Simulation summary

[r2SCAN molecular dynamics] H-capped Si0.5Ge0.5(100)-(2×1) surface (one H per dimer atom) to which 13.1 O per nm² have been added, recoil ejection of H from the surface, 1.22 nm² slab at 0 K, outermost H with 1 bond to substrate O, launched at 6.822 eV along the outward normal, single run: force pulling the H atom back toward the surface at 1.53 fs = 4.63 eV/Å, force pulling the H atom back toward the surface at 3.34 fs = 5.67 eV/Å, force pulling the H atom back toward the surface at 6.22 fs = 2.60 eV/Å, force pulling the H atom back toward the surface at 12.96 fs = 0.40 eV/Å